First-principles data

r2SCAN+rVV10 run on SnCl₄ adsorbed on α-cristobalite SiO₂(101) with 4.9 × 10¹⁴ single silanols per cm², not dissociated, surface concentration 0.61E14 cm-2 finished: shortest Sn_ads–O_surf bond distance = 2.36 Å, shortest H-bond distance r(H···Cl), surface O-H donor = 2.35 Å, largest adsorption-induced change in Sn-Cl bond length = 0.047 Å